crystal  symmetry  case  experimental value  method  remark  result
Zr3MoC2N2  P-6m2  -  -  r2SCAN-L  -  enthalpy of formation -1.15 eV per atom
rhombohedral NaMoCl₆  R-3, No. 148  -  -  vdW-DF  -  enthalpy of formation -1.52 eV per atom
rhombohedral CdInBiTe  R3m, No. 160  -  -  DFT (r2SCAN)  -  mass density 6.329 g/cc; ⟨dNN⟩ 2.881 Å; length of lattice vector a 4.711 Å; c-axis lattice parameter 23.09 Å; average distance from the In site to its 4 nearest neighbors 2.885 Å
cubic NbTi₂Mo  Fm-3m, No. 225  -  -  rev-vdW-DF2  -  average DOS within approximately ±0.2 eV of the Fermi level 1.855 states/eV per atom; mean Fermi speed 3.900 10⁵ m/s; Hill shear modulus 8.19 GPa; E_VRH 24.15 GPa; elastic stiffness constant C11 200.9 GPa; elastic stiffness constant C12 141.6 GPa
InGa4As5  R3m  -  -  DFT (PBEsol)  without LO-TO splitting  ω_max(Γ) 268 cm⁻¹
orthorhombic MnFe  Pmmn, No. 59  -  -  r2SCAN-L  -  average DOS within approximately ±0.4 eV of the Fermi level 1.282 states/eV per atom
tetragonal CaAl₂Te₄  I422, No. 97  -  -  AM05  -  theoretical direct gap Eg,dir 1.424 eV
orthorhombic Ba₂PtAu  Amm2, No. 38  -  -  DFT (r2SCAN)  -  lowest Γ-point phonon frequency excluding acoustic modes (imaginary reported as negative) 45.02 cm⁻¹
trigonal SnGe₂STe₂  P3m1, No. 156  at 2 GPa  -  DFT (r2SCAN)  -  mean atomic volume 25.8 Å³ per atom
hexagonal BaAuSi  P-6m2, No. 187  -  -  DFT (r2SCAN)  -  in-plane ρλ product 12.24 10⁻¹⁶ Ω m²; product of resistivity and electron mean free path along the c direction 79.18 10⁻¹⁶ Ω m²
tetragonal TiRh₂Ge₂  I4/mmm, No. 139  +2% biaxial strain in the (001) plane  -  DFT (PBEsol)  -  lowest Γ-point phonon frequency excluding acoustic modes (imaginary reported as negative) 62.84 cm⁻¹
rhombohedral In₃GaAl₃Sb₇  R3m, No. 160  -  -  DFT (r2SCAN)  -  mean atomic volume 31.8 Å³ per atom
tetragonal calcium fluoride (CaF₂)  P4₂/mnm, No. 136  -  CaF2 (cubic, Fm-3m): thermal conductivity = 9.71 W/(m K) (single crystal, 309 K); CaF2 (fluorite, Fm-3m): thermal conductivity = 9.71 W/(m K); CaF2 (phase not stated): thermal conductivity = 9.7 W/(m K) (298 K, undoped)  PET-MAD-S 1.6 (machine-learned potential)  -  orientation-averaged phonon thermal conductivity at 300 K 6.600 W m-1 K-1; basal-plane (⊥ c) lattice thermal conductivity at T = 300 K 5.383 W m-1 K-1; κph ∥ c at 300 K 9.034 W m-1 K-1; κl,avg (300 K, no isotope scattering) 6.619 W m-1 K-1
rhombohedral RbCa₂O₆At  R-3, No. 148  on the lattice of RbSr2O6At  -  r2SCAN+D3(BJ)-ATM  -  static dielectric constant 9.8
tetragonal Ti₃Pt₄  I4/mmm, No. 139  -  -  DFT (r2SCAN)  without LO-TO splitting  ω_max(Γ) 273 cm⁻¹
orthorhombic CrGa  Cmcm, No. 63  -  -  mBEEF  -  net magnetic moment μ 0.56 μB/atom
RbHgGaF6  P312  -  -  DFT (r2SCAN)  without LO-TO splitting  ω_max(Γ) 512 cm⁻¹
palmierite-type Ba₃P₂O₈  -  -  -  DFT (PBEsol)  -  static dielectric constant 16.1
ScCu4Au  F-43m  on the lattice of ScNi4Au  -  PBEsol+SOC  -  average DOS within approximately ±0.2 eV of the Fermi level 0.515 states/eV per atom
monoclinic Y₄PAsBiSb  P2/m, No. 10  -  -  DFT (PBEsol)  -  mean atomic volume 25.9 Å³ per atom
monoclinic Pb₆SSe₅  C2/m, No. 12  +1% biaxial strain in the (100) plane, other dimensions held  -  DFT (r2SCAN)  -  E_strained − E_unstrained 2.068 meV per atom; average in-plane stress (tensile positive) 1.120 GPa
monoclinic Sr₂As₂O₂Te₃  C2/m, No. 12  -  -  hybrid DFT (HSE06)  -  theoretical direct gap Eg,dir 1.396 eV; Hill shear modulus 16.75 GPa; E_VRH 41.72 GPa; polycrystalline Poisson's ratio ν (Hill average) 0.245; vL (polycrystal) 3.056 km/s; isotropic aggregate VS 1.775 km/s
trigonal CuAu  P-3m1, No. 164  -  CuAu (CuAu I, P4/mmm): formation enthalpy = -17.9 kJ/mol, or -0.0929 eV/atom (298 K)  PET-OMAD-S (machine-learned potential)  -  enthalpy of formation 0.05 eV per atom
tetragonal MnIr₂Ga  P4/mmm, No. 123  -  -  DFT (r2SCAN)  without LO-TO splitting  ω_max(Γ) 263 cm⁻¹
cubic V₆RuCo  Pm-3, No. 200  -  -  optPBE-vdW  -  mean atomic volume 13.1 Å³ per atom
rhombohedral ScInS₂  R3m, No. 160  -  -  PET-OMAD-S (machine-learned potential)  -  enthalpy of formation -1.35 eV per atom
rhombohedral ScZn₃InO₆  R3m, No. 160  -  -  DFT (PBEsol)  -  static dielectric constant 12.7
trigonal LaSc₂In₃N₆  P3m1, No. 156  -  -  hybrid DFT (HSE06)  -  mean atomic volume 13.0 Å³ per atom
MgCd2HgS4  Amm2  -  -  PET-OMat-S+D3(BJ) (machine-learned potential)  -  enthalpy of formation -0.76 eV per atom
tetragonal HfRuPdGa  I-4m2, No. 119  -  -  hybrid DFT (HSE06)  -  lowest Γ-point phonon frequency excluding acoustic modes (imaginary reported as negative) 135.6 cm⁻¹
orthorhombic Zr₃VN₂  Amm2, No. 38  -  -  WC  doubtful: it includes the strain energy of another functional's geometry  enthalpy of formation -1.24 eV per atom
PtCoO2  R-3m  +2.4% biaxial strain in the (0001) plane  unstrained PtCoO2 (delafossite, R-3m): highest zone-centre phonon = 728 cm⁻¹ (A1g, highest of Raman-active modes only, Raman scattering)  hybrid DFT (HSE06)  without LO-TO splitting  ω_max(Γ) 764 cm⁻¹